Computed values

Calculations on V_O defect in the interface region of a-SiO2 on a-InGaZnO4 (within non-crystalline InGaZnO4, 0.7 Å from interface no. 2) with HISS (remark: one site in one model; one charge is only metastable; the glass itself may hold the carrier; the defect moves or rebonds away from this site; a lower structure may be missing; the same calculation in HSE06 missed its lab check) yield a transition level above valence band of amorphous InGaZnO4 (+2/+1) of 4.17 eV and a transition level above valence band of amorphous InGaZnO4 (+2/0) of 3.93 eV.